Calculated properties

## ScAu₂Ga(1 1 0) (No. 225)
r²SCAN+rVV10 results
specific surface energy: 1.33 J/m²

## CeB₂(10-11) (No. 191)
PBE results
specific surface energy: 1.56 J/m²